Computed values

PBEsol ΔSCF on r²SCAN+rVV10 geometries run on pristine α-Al2O3(0001), surface Al atom (bonded to 5 O; 1.5 Å below the adsorbate-free surface's top heavy atom) beside intact adsorbed dicobalt hexacarbonyl tert-butylacetylene, coverage 0.73 per nm² (remark: its lab check passed, but had no case like this; its calibration, in a metal, may not carry over; a bond of the surface opens) finished: core-level Al 2p3/2 binding energy (from the vacuum level of the adsorbate-free surface, calibrated to one measured line) = 78.57 eV
HSE06 ΔSCF on r²SCAN+rVV10 geometries run on clean AlN(10-10) surface, surface Al atom (bonded to 3 N, and to Cl of the adsorbate; level with the adsorbate-free surface's top heavy atom; one of 2 alike) beside the adsorbed product of the step Si2Cl6 → SiCl3* + SiCl3* (SiCl3 = trichlorosilyl), coverage 1.08 per nm² (remark: its lab check passed, but had no case like this; its calibration, in a metal, may not carry over; the product may have lower forms) finished: core-level Al 2p3/2 binding energy (from the vacuum level of the adsorbate-free surface, calibrated to one measured line) = 77.90 eV